Q: What does HSE06 hybrid DFT give for Pt in place of Ni at the interface of NiSi2(001) on Si(001) (1.69×10¹⁴ per cm²) (remark: this method puts another site lower; an idealized interface; the same calculation in r2SCAN failed its lab check)?
A: The Φ$_{Bn}$ is 0.28 eV and the barrier height for hole injection from the contact is 0.87 eV.

Task: estimate the r²SCAN with HSE06 band edges result for VPd3 on InGaP2(001) (remark: this method failed its lab check).
Answer: electron barrier height 1.02 eV and hole barrier height 0.71 eV

Task: estimate the r²SCAN with HSE06 band edges result for a Mo contact to H-terminated diamond (110) (remark: this method failed its lab check).
Answer: electron barrier height 4.90 eV and hole barrier height 0.39 eV

Q: What does r²SCAN with HSE06 band edges give for a V contact to AlGaAs$_2$ (001) (remark: this method failed a lab check: a barrier's change between two contacts on one III–V crystal; this method failed a lab check: a barrier's change between two nitrides or other such compounds on Si or Ge)?
A: The electron barrier height is 1.06 eV and the hole barrier height is 0.68 eV.

Task: estimate the r²SCAN+rVV10 with HSE06 band edges result for a film of Rh (001) on α-cristobalite-structured SiO$_2$ (001).
Answer: electron barrier height 3.81 eV

Task: estimate the r²SCAN+rVV10 with HSE06 band edges result for Xe (111) (Fm$\bar{3}$m) covered by Y$_3$Ge$_4$ (001) (Cmcm) (remark: this method failed a lab check: a barrier's change between two metals on one substrate).
Answer: electron barrier height 1.23 eV and hole barrier height 5.74 eV

Q: What does r²SCAN with HSE06 band edges give for a VRh contact to ZnTe (001) (remark: this method failed its lab check)?
A: The electron barrier height is 1.46 eV and the hole barrier height is 0.50 eV.

Task: estimate the r²SCAN with HSE06 band edges result for a PtBi contact to 6H-SiC (0001) (remark: this method failed its lab check).
Answer: electron barrier height 1.38 eV and hole barrier height 1.53 eV

Q: What does r²SCAN+rVV10 with HSE06 band edges give for P63/mmc Os(0001) on R-3m NaScO2(0001) (remark: this method failed a lab check: a barrier's change between two metals on one substrate)?
A: The electron barrier height is 4.99 eV and the hole barrier height is 0.80 eV.

Task: estimate the r²SCAN with hybrid band edges result for a-Lu$_2$O$_3$ in contact with monolayer WSe$_2$ (remark: a learned potential made the glass; this method failed its lab check).
Answer: electron barrier height 2.285 eV and hole barrier height 1.447 eV

Q: What does r²SCAN with HSE06 band edges give for an Y$_2$C contact to AlN (10$\bar{1}$0) (remark: this method failed its lab check)?
A: The electron barrier height is 2.37 eV and the hole barrier height is 3.23 eV.

Q: What does r²SCAN+rVV10 with HSE06 band edges give for LaAlO$_3$ (110) (Pm$\bar{3}$m) covered by Sb (0001) (R$\bar{3}$m) (remark: this method failed a lab check: a barrier's change between two metals on one substrate)?
A: The electron barrier height is 1.68 eV and the hole barrier height is 3.19 eV.

Q: What does r²SCAN+rVV10 with HSE06 band edges give for InAs (110) (F$\bar{4}$3m) covered by LaNi$_2$ (110) (Fd$\bar{3}$m) (remark: this method failed a lab check: a barrier's change between two metals on one substrate)?
A: The electron barrier height is -0.20 eV and the hole barrier height is 0.49 eV.

Q: What does r²SCAN with HSE06 band edges give for ScSi on Si(111), with segregated In (remark: this method failed its lab check)?
A: The electron barrier height is 0.54 eV and the hole barrier height is 0.58 eV.

Task: estimate the r²SCAN+rVV10 with HSE06 band edges result for a film of Ag (111) on β-gallia-structured Ga$_2$O$_3$ (010).
Answer: electron barrier height 1.49 eV

Q: What does r²SCAN with HSE06 band edges give for a LaTe contact to 3C-SiC (001) (remark: this method failed its lab check)?
A: The electron barrier height is 0.87 eV and the hole barrier height is 1.35 eV.

Task: estimate the r²SCAN+rVV10 with HSE06 band edges result for monolayer h-BN on As(01-12).
Answer: electron barrier height 3.242 eV and hole barrier height 2.379 eV

Task: estimate the r²SCAN+rVV10 with HSE06 band edges result for BN (100) (F$\bar{4}$3m) covered by CoS$_2$ (100) (Pa$\bar{3}$) (remark: this method failed a lab check: a barrier's change between two metals on one substrate).
Answer: electron barrier height 4.34 eV and hole barrier height 1.45 eV

Task: estimate the r²SCAN+rVV10 with HSE06 band edges result for C2/m NbSb2(001) on Pm-3m SrTiO3(100) (remark: this method failed a lab check: a barrier's change between two metals on one substrate).
Answer: electron barrier height 0.18 eV and hole barrier height 3.15 eV

Task: estimate the r²SCAN+rVV10 with HSE06 band edges result for GaN (10$\bar{1}$0) (P6$_3$mc) covered by Zr$_2$Si (101) (I4/mcm) (remark: this method failed a lab check: a barrier's change between two metals on one substrate).
Answer: electron barrier height 0.95 eV and hole barrier height 2.25 eV

Q: What does r²SCAN+rVV10 with HSE06 band edges give for Fd-3m TiW(100) [bcc (100)] on R3m GeTe(11-20) (remark: this method failed a lab check: a barrier's change between two metals on one substrate)?
A: The electron barrier height is 0.57 eV.

Q: What does r²SCAN+rVV10 with HSE06 band edges give for a film of Au (001) on Li-terminated LiAlO$_2$ (101)?
A: The electron barrier height is 3.55 eV.

Q: What does r2SCAN meta-GGA give for the interface of CoSi2(001) on Si(001), sevenfold (remark: an idealized interface; this method failed its lab check)?
A: The Φ$_{Bn}$ is 0.49 eV and the barrier height for hole injection from the contact is 0.28 eV.

Task: estimate the r²SCAN+rVV10 with HSE06 band edges result for Ag(001) on BAs(110) (zinc blende structure).
Answer: electron barrier height 1.50 eV